Pb5Bi2S8 (lead bismuth sulfide) in P-3m1
functional: r2SCAN+rVV10
electron density-of-states effective mass: 0.48 mₑ
m*_e along the lightest axis: 0.22 mₑ
vertical energy gap from the conduction band edge to the next band up: 0.23 eV
hole density-of-states effective mass: 0.91 mₑ
hole effective mass in the lightest direction: 0.44 mₑ
largest principal effective mass of holes: 49.59 mₑ

I6Rb2Te in Fm-3m
functional: r2SCAN+rVV10
electron density-of-states effective mass: 0.67 mₑ
m*_e along the lightest axis: 0.27 mₑ
m*_e along the heaviest axis: 0.27 mₑ
vertical energy gap from the conduction band edge to the next band up: 1.56 eV
hole density-of-states effective mass: 6.51 mₑ
hole effective mass in the lightest direction: 1.20 mₑ

Y4N2S3 in C2/m
functional: r2SCAN+rVV10
electron density-of-states effective mass: 2.21 mₑ
m*_e along the lightest axis: 0.45 mₑ
m*_e along the heaviest axis: 8.56 mₑ
vertical energy gap from the conduction band edge to the next band up: 1.55 eV
hole density-of-states effective mass: 1.11 mₑ
hole effective mass in the lightest direction: 0.37 mₑ

InAl3Sb4 (indium aluminum antimonide) in I-42m
functional: r2SCAN+rVV10
electron density-of-states effective mass: 0.42 mₑ
m*_e along the lightest axis: 0.34 mₑ
m*_e along the heaviest axis: 0.37 mₑ
vertical energy gap from the conduction band edge to the next band up: 0.22 eV
hole density-of-states effective mass: 1.10 mₑ
hole effective mass in the lightest direction: 0.37 mₑ